According to r2SCAN+rVV10, alpha-quartz SiO2 (P3221) has an aa component of the lattice thermal conductivity tensor at 300 K (BTE with r2SCAN force constants) of 5.85 W/(m·K), a BTE-calculated b-direction phonon thermal conductivity κph at 300 K in r2SCAN of 5.85 W/(m·K), a c-axis κ_lat at 300 K from first-principles Boltzmann transport (r²SCAN) of 12.19 W/(m·K), a phonon mean free path at 50% cumulative lattice thermal conductivity at 300 K (BTE, r2SCAN) of 12.4 nm, a directionally averaged lattice thermal conductivity κl at 300 K for a monoisotopic composition (Peierls–Boltzmann equation, r2SCAN) of 8.01 W/(m·K) and a proportion of heat-carrying phonon scattering due to four-phonon interactions in an r2SCAN BTE calculation at 300 K of 23.5 %. Experimentally, it has a thermal conductivity of 6.19 W/(m K) (quartz, in the basal plane, 323 K) and a thermal conductivity of 10 W/(m K) (quartz, single crystal, along c, 300 K).